First-principles data

Within HSE06 hybrid DFT, Mg2MnO3 [C2/m] is found to have a computed largest gap near EF of 4.019 eV, a computed ε(lowest unoccupied) − ε(highest occupied) of 4.019 eV and a maximum local spin moment of 4.413 μ_B.
Within HISS, Mg2Cu3P(10-10) surface [P63/mmc] (12.9 Å film) is found to have a work function of 3.71 eV.
Within HSE06 hybrid DFT, an As-for-Se substitution in Cd6SSe2Te3 [Pmm2] (1 in 4) (remark: doubtful) is found to have a net spin magnetic moment per cell of 0.000 μ_B and a maximum local spin moment of 0.000 μ_B.
Within HSE06 hybrid DFT, Sc2AlP3 [C222] is found to have a mean atomic volume of 24.1 Å³ per atom.
Within r2SCAN meta-GGA, In2AlAs3(110) surface [Cmc21] (8.2 Å film) is found to have a computed minimum vertical band gap of 1.752 eV.
Within HSE06 hybrid DFT, the (11-20) surface of SrAgIn2 [R-3m] (9.3 Å film) (remark: doubtful: it includes the strain energy of another functional's geometry) is found to have a γ_surf of 0.64 J/m^2.
A neutral Zn vacancy defect in ScPtZn [Cmcm] (36-atom cell) was studied in HSE06 hybrid DFT, where its average DOS within approximately ±0.4 eV of the Fermi level equals 0.400 states/eV per atom.
Zn substituting for Hg in RhHg2 [P4/mmm] (1 in 16) was studied in r2SCAN meta-GGA, where its unit cell dimension a equals 4.560 Å, its unit-cell parameter c equals 3.023 Å, its average nearest-neighbor distance at the 10-coordinate dopant site equals 2.915 Å and its relative change in mean atomic volume equals -1.339 %.
Within r²SCAN+rVV10, a neutral Si vacancy defect in Mg2TiSiN4 [Pmn21] (32-atom cell) is found to have a net spin magnetic moment per cell of 4 μ_B and a maximum local spin moment of 0.642 μ_B.
A neutral Ga vacancy defect (site 2 of 3) in Ga3BN2As2 [Cm] (32-atom cell) was studied in OFR2, where its average DOS within approximately ±0.4 eV of the Fermi level equals 0.193 states/eV per atom.
An Er-for-Hf substitution (site 1 of 2) in Hf2TiVO8 [Pmmm] (1 in 6) was studied in DFT (PBEsol), where its unit cell dimension a equals 3.094 Å, its unit-cell parameter b equals 6.588 Å, its unit-cell parameter c equals 6.682 Å, its average nearest-neighbor distance at the 6-coordinate dopant site equals 2.178 Å and its relative change in mean atomic volume equals 0.954 %.
Within HSE06 hybrid DFT, Hf2Fe2Zn [P4/mbm] is found to have an average DOS within approximately ±0.4 eV of the Fermi level of 0.515 states/eV per atom, an electron spin polarization in an energy window around EF of 9.05 % and a maximum local spin moment of 2.415 μ_B.
In the lab, SrTe (Fm-3m) shows a bulk modulus of 40 GPa. SrTe (strontium telluride) [P63/mmc] was studied in SevenNet-l3i5 (machine-learned potential), where its bulk modulus equals 30 GPa.
TiNbAu [P4/nmm] was studied in BEEF-vdW, where its average DOS within approximately ±0.4 eV of the Fermi level equals 0.920 states/eV per atom.
Within MACE-MPA-0 (machine-learned potential), ordered MnP0.25Sb0.625As0.125 [Cm] (remark: doubtful) is found to have a mean atomic volume of 17.7 Å³ per atom.
Within vdW-DF, Au5Zn4Ge(101) surface [P4/mmm] (9.4 Å film) (remark: doubtful: it includes the strain energy of another functional's geometry) is found to have a γ_surf of 1.17 J/m^2.
ordered MgSn0.5Si0.5N2 [I-42m] was studied in PET-OMAD-S+D3(BJ) (machine-learned potential), where its E_form equals -0.92 eV atom⁻¹.
Within r2SCAN meta-GGA, a neutral Co vacancy defect in Sc4IrCo2 [R-3m] (28-atom cell, from the pure elements) is found to have a formation enthalpy of 0.43 eV.
Within MACE-MPA-0 (machine-learned potential), Ti6V2CN3 [Cm] is found to have a bulk modulus of 179 GPa.
Ba3Pd7In2 [C2/m] was studied in HSE06 hybrid DFT (remark: doubtful: it includes the strain energy of another functional's geometry), where its E_form equals -0.74 eV atom⁻¹.
The (100) surface of IrGe [Pnma] (13.9 Å film) was studied in DFT-LDA, where its work function equals 5.04 eV.
Within r²SCAN+D3(BJ), a Cl-for-S substitution (next to 2 Hf and 1 V) in Hf2ZrVS8 [P2/m] (1 in 16) (remark: doubtful) is found to have an electron spin polarization in an energy window around EF of 90.16 % and a net spin magnetic moment per cell of 3 μ_B.
Within MGGAC, CsNaHgTe2 [I-4m2] is found to have an orientationally averaged effective hole mass (harmonic average) of 0.489 m₀.
A Zn-for-Al substitution (next to 6 Cu) in TiCu7Al5 [C2] (1 in 10) was studied in TM, where its average DOS within approximately ±0.4 eV of the Fermi level equals 0.381 states/eV per atom.